Simulation summary

Within PBE0, AlInO3 (P63/mmc, No. 194) is found to have a theoretical direct gap E_g,dir of 5.084 eV. Within HSE06@PBE, AlBP2 (P3m1) (+2% biaxial strain in the (0001) plane) is found to have a theoretical direct gap E_g,dir of 1.585 eV. Within HSE06, chalcopyrite TlCuSe2 (-1.5% biaxial strain parallel to (110)) is found to have a theoretical direct gap E_g,dir of 0.167 eV. Within SCAN, WSnO5 (I4mm, No. 107) (cell parameters taken from TiWO5) is found to have a theoretical direct gap E_g,dir of 3.203 eV.